Simulation summary

When BaNi$_2$Al$_9$ in P6/mmm, #191 is calculated with r2SCAN, the shear modulus of elasticity is 53 GPa and the Young's modulus E is 131 GPa.
When LiCa2InSi2 in Pnma is calculated with r2SCAN, the ΔE$_f$ is -0.53 eV atom⁻¹.
We ran r2SCAN on Sr$_3$Al$_2$O$_3$(BO$_3$)$_2$ in P-3m1, #164 and found that its mass per unit volume is 4.54 g/cc, its energy relative to competing phases is 157 meV atom⁻¹ and its E$_{coh}$ is 6.17 eV atom⁻¹.
We ran HSE06 on Mg$_{10}$Ni$_3$O$_{16}$ in C2/m, #12 and found that its calculated minimum vertical gap between the valence and conduction bands is 3.18 eV, its mass per unit volume is 3.95 g/cc and its energy relative to competing phases is 47 meV atom⁻¹.
We ran r2SCAN+rVV10 on Rb2InGaTe4 in I-42m and found that its mass per unit volume is 5.16 g/cc, its energy relative to competing phases is 4 meV atom⁻¹ and its E$_{coh}$ is 3.04 eV atom⁻¹.
When SrSc$_4$Ru$_2$Sn in Cmcm, #63 is calculated with r2SCAN+rVV10, the net magnetization is 0.00 Bohr magnetons per atom.
When NbON in P4/mmm, #123 is calculated with r2SCAN+rVV10, the ΔE$_f$ is -1.72 eV atom⁻¹.
We ran r2SCAN+rVV10 on NiAlF$_7$(001) in P2$_1$, #4 and found that its IE (semilocal DFT) is 10.61 eV and its depth of the conduction band minimum below the vacuum level in semilocal DFT is 10.20 eV.
We ran r2SCAN on RaTi$_4$O$_3$N$_3$ in I4/mmm, #139 and found that its calculated energy gap is 0.00 eV.
We ran r2SCAN+rVV10 on Gd$_3$NTe$_3$ in P2$_1$/c, #14 and found that its maximum local magnetic moment is 6.86 Bohr magnetons, its saturation magnetic polarisation J$_s$ is 0.00 T and its lowest energy among non-FM spin configurations, referenced to FM is -2 meV per magnetic atom.
We ran r2SCAN on hcp Ir in P63/mmc and found that its net magnetization is 0.00 Bohr magnetons per atom.
We ran r2SCAN on LiPd$_2$Ga in P4/mmm, #123 and found that its ΔE$_f$ is -0.68 eV atom⁻¹.
When BaAc$_9$Ge$_2$S$_8$ in P4/nmm, #129 is calculated with r2SCAN, the shear modulus of elasticity is 37 GPa and the Young's modulus E is 93 GPa.
When MgPd$_2$Pt$_5$ in I4/mmm, #139 is calculated with r2SCAN, the mass per unit volume is 16.66 g/cc, the energy relative to competing phases is -11 meV atom⁻¹, the E$_{coh}$ is 5.14 eV atom⁻¹ and the total DOS at the Fermi energy is 0.85 per eV per atom.
We ran HSE06 on ordered Mg$_{0.125}$Zn$_{0.875}$O in P3m1, #156 and found that its net magnetization is 0.00 Bohr magnetons per atom.
When ScZrN$_2$ in P4/nmm, #129 is calculated with r2SCAN, the ΔE$_f$ is -2.09 eV atom⁻¹.
We ran r2SCAN on Sr$_{32}$PbGe$_7$N$_{32}$(100) in C2, #5 and found that its surface energy σ is 1.02 J/m^2.
When Ti3S4 in P63/m is calculated with r2SCAN, the mean atomic volume is 18.9 Å³ per atom.
When Ta$_3$MoS$_6$(0001) in P6$_3$/mcm, #193 is calculated with r2SCAN+rVV10, the E$_{vac}$ − E$_F$ is 4.03 eV.
When Cu$_3$Se$_2$(301) in P-42$_1$m, #113 is calculated with r2SCAN, the E$_{vac}$ − E$_F$ is 5.25 eV.
We ran r2SCAN on NaHf2Ta4Bi2 in Amm2 and found that its mass per unit volume is 12.50 g/cc, its energy relative to competing phases is 80 meV atom⁻¹, its E$_{coh}$ is 5.68 eV atom⁻¹ and its total DOS at the Fermi energy is 0.89 per eV per atom.
We ran r2SCAN on Pt$_7$Al(103) in P4/mbm, #127 and found that its surface energy σ is 1.86 J/m^2.
When PbFe5(HSO4)7(SO4)5 in P1 is calculated with r2SCAN+U+rVV10, the ΔE$_f$ is -1.46 eV atom⁻¹.
When NaNbO$_3$ in R3c, #161 is calculated with r2SCAN+rVV10, the ΔE$_f$ is -2.78 eV atom⁻¹. Experimentally, NaNbO3 (Pbcm) has a formation enthalpy of -1315.9 kJ/mol (298 K).
We ran r2SCAN on Rb$_4$Hf$_2$B$_7$N$_7$F$_{12}$ in P-3, #147 and found that its calculated minimum vertical gap between the valence and conduction bands is 5.16 eV.
We ran r2SCAN on CsLa$_2$Ni$_4$As$_4$O$_2$ in I4/mmm, #139 and found that its shear modulus of elasticity is 31 GPa and its Young's modulus E is 79 GPa.
When Nb10Co2Pt3 in Pnnm is calculated with r2SCAN, the ΔE$_f$ is -0.35 eV atom⁻¹.
We ran r2SCAN on Ca$_5$Y$_4$Ge$_{10}$ in Amm2, #38 and found that its mass per unit volume is 4.80 g/cc, its energy relative to competing phases is 26 meV atom⁻¹, its E$_{coh}$ is 4.25 eV atom⁻¹ and its total DOS at the Fermi energy is 0.31 per eV per atom.
We ran LDA on MgHf$_{15}$C$_8$N$_8$ in P1, #1 and found that its net magnetization is 0.00 Bohr magnetons per atom.
When the (10-2) surface of Pt2SnSi in P21/m is calculated with PBEsol, the surface energy σ is 1.01 J/m^2.
We ran r2SCAN on TlY(C$_2$O$_4$)$_2$·4H$_2$O in I4$_1$/a, #88 and found that its calculated minimum vertical gap between the valence and conduction bands is 3.19 eV and its calculated band gap including spin-orbit coupling is 3.17 eV.
We ran r2SCAN on ScVRu$_2$ in P4/mmm, #123 and found that its bulk modulus K is 202 GPa.